Calculated properties

Within optB88-vdW, ordered Mg0.6Zn0.4Se (I-4m2) (under uniaxial strain of +2% in the [110] direction) is found to have a mean atomic volume of 25.5 A^3/atom.
Within DFT-PBEsol, Ba2La2NaAgS6 (Amm2) is found to have a mean clamped-ion dielectric constant of 6.029 and a zero-frequency electronic refractive index (directional average) of 2.455.
Within r2SCAN+SOC, ZrV3N4 (I4/mmm) is found to have a calculated band gap of 0.00 eV.
V3Zn6Al2Ga (C2/m) (under biaxial strain of -1.5% in the (001) plane) was studied in DFT-PBEsol, where its electronic DOS in a window of about ±0.4 eV centered on the Fermi energy equals 0.389 states/eV per atom, its strain energy E_s equals 5.847 meV per atom and its direction-averaged in-plane stress σ_ip (positive for tension) equals -4.826 GPa.